PBEsol predicts that neutral interstitial boron in L12 InMg₃ in Pm-3m, #221 (32-atom simulation cell) has a largest shift of a host atom of 0.073 Å. r2SCAN gives the neutral oxygen self-interstitial in cubic perovskite strontium metasilicate (40-atom simulation cell) a largest shift of a host atom of 0.687 Å. PBE gives neutral interstitial oxygen in Ag₂Li in P-3m1, #164 (27-atom simulation cell) a largest shift of a host atom of 0.612 Å. PBEsol predicts that the neutral lithium self-interstitial in ZrHfYLi in P3m1, #156 (36-atom simulation cell) (remark: doubtful: the cells may differ in a second way, such as a distortion that only some of them made, so their differences needn't come from the stated change) has a largest shift of a host atom of 3.179 Å. PBEsol predicts that the neutral antimony self-interstitial in ordered InP₀.₅Sb₀.₅ in P-4m2, #115 (32-atom simulation cell) has a largest shift of a host atom of 1.502 Å. rev-vdW-DF2 predicts that the neutral tellurium self-interstitial in ordered MoS₁.₂₅Se₀.₂₅Te₀.₅ in P3m1, #156 (36-atom simulation cell) has a largest shift of a host atom of 1.479 Å. PBE predicts that neutral interstitial lithium in ordered InAl₀.₅Ga₀.₅O₃ in R3, #146 (40-atom simulation cell) has a largest shift of a host atom of 0.388 Å. PBE gives the neutral tellurium self-interstitial in ordered Cd₀.₅Zn₀.₅Te in P3m1, #156 (36-atom simulation cell) a largest shift of a host atom of 1.538 Å. PBEsol gives the neutral germanium self-interstitial in 2H-germanium (48-atom simulation cell) a largest shift of a host atom of 0.090 Å. PBE gives the neutral oxygen self-interstitial in PdBa₂O₃ in Immm, #71 (30-atom simulation cell) a largest shift of a host atom of 0.243 Å. PBE gives a neutral Ag interstitial in AgCl in Immm (under +3% of biaxial strain in the (110) plane, 32-atom cell) a largest shift of a host atom of 0.579 Å. r2SCAN predicts that neutral interstitial lithium in hexagonal zinc monosulfide (36-atom simulation cell) has a largest shift of a host atom of 0.139 Å. PBE gives the neutral silicon self-interstitial in ordered Ge₀.₆₂₅Si₀.₃₇₅ in P3m1, #156 (32-atom simulation cell) a largest shift of a host atom of 0.138 Å. r2SCAN predicts that a neutral Cr vacancy (next to 1 C) in Nb2Cr2CN in P21/m (24-atom cell) has a largest shift of a host atom of 0.091 Å. PBEsol predicts that a neutral vacancy on the oxygen sublattice (site 3 of 4) in ordered Hf₀.₇₅Zr₀.₂₅O₂ in P-4m2, #115 (48-atom simulation cell) has a largest shift of a host atom of 0.079 Å. PBEsol gives a neutral Li interstitial in InAl3O6 in R3 (40-atom cell) a largest shift of a host atom of 0.239 Å.